Simulation summary

[r2SCAN] Y8CP3S3 in #166: interband ε2 (3 eV) = 5.3, interband ε2 (5 eV) = 6.5
[r²SCAN+rVV10] LiNpZrSe4 in #74: spin polarisation of current = 80 %
[r2SCAN] Ca2Zn4InAl3 in P-4m2: resistivity times mean free path along worst axis = 15.0 ×10⁻¹⁶ Ω m²
[r2SCAN] KNpO4 in #14, recoil-free γ-ray resonance absorption by neptunium-237: isomer shift against NpAl2 (Np) = -76 mm/s, quadrupole coupling (Np) = 169.14 mm/s, field gradient Vzz (Np) = 86.4 ×10²¹ V/m², field gradient's asymmetry (Np) = 0.37
[r2SCAN] YPdAs in P-62m: states at the Fermi level = 0.11 per eV per atom
[r²SCAN+U] Cu3CdFe4O12 in Im-3: net moment = 0.5 μB per atom
[r2SCAN] Zr6RuN in #2: plasma frequency = 2.68 eV, rms Fermi velocity = 3.12 ×10⁵ m/s, resistivity times mean free path = 22.9 ×10⁻¹⁶ Ω m², lowest plasma frequency = 2.43 eV, highest plasma frequency = 3.06 eV, resistivity times mean free path along best axis = 18.0 ×10⁻¹⁶ Ω m²
[r2SCAN] Cu5ZnAl2 in #123: wavelength (dip in reflectance) = 590 nm, reflectance (dip in reflectance) = 26 %
[r²SCAN+U shifted to the HSE06 gap] NiSeO4 in #15: onset of direct absorption at 1 per μm = 4.22 eV, calculated onset above band gap = 0.12 eV, onset of direct absorption at 10 per μm = 4.25 eV, direct absorption at 589 nm = 0.00 per μm, efficiency of an ideal solar cell 0.5 μm thick by direct absorption = 0.0 %
[r2SCAN] LaSc4Se6 in #63: band centre from the Fermi level (filled shells, Se 4p) = -4.52 eV
[r2SCAN] Ag6SbO6 in #163: net moment = 0.1 μB per atom
[r²SCAN+U] Ni3Cr2O8 in #20: net moment = 0.0 μB per atom
[HSE06] Ag4Te2Se in #12: calculated band gap with spin-orbit coupling = 0.00 eV
[r2SCAN] MgCr6Ge6 in #38: states at the Fermi level = 0.25 per eV per atom
[r2SCAN] WMo2Al8 in C2/m (remark: metallic, and in good metals electrons carry most of the heat): bulk over shear modulus = 1.34, longitudinal sound speed = 7.23 km/s, transverse sound speed = 4.42 km/s, mean sound speed = 4.88 km/s, Debye temperature = 590 K, minimum lattice thermal conductivity = 1.5 W/(m K)
[r²SCAN+rVV10] YHBrCl in #187: mean electron mass = 2.00 electron masses